First-principles data

Crystal; Case; Functional; Remark; Solution energy E_sol referenced to NaCl-type SrO and monoclinic HfO2 [eV per Sr]; Vacuum-level step change ΔΔE_vac (doped minus undoped, dopant side minus opposite side) [eV]
freestanding (001)-oriented antipolar Pbca Hf0.5Zr0.5O2 thin film with a thickness of 6 cation layers; indexed on a 10.0 × 5.2 × 5.1 Å cell, Hf and Zr in alternate planes, bare, doped with 1 Sr for Hf and 1 O vacancy per 53 Å² cell, dopants in the second cation layer; r²SCAN+rVV10; "not checked against measurements; includes a lasting rearrangement of the host"; -0.144; 2.04